formula, space group, system, method, remark, hole conductivity effective mass (directional harmonic mean) [m_0]
YSc3InN5, No. 8, -, DFT (LDA), -, 0.617
In2O3, P3121, -0.5% biaxial strain in the (11-20) plane, r²SCAN+rVV10, doubtful, 1.969